DFT results

Formula, Symmetry, Theory, Formation energy [eV per atom]
ScSiSb, P4/nmm, r2SCAN meta-GGA, -0.5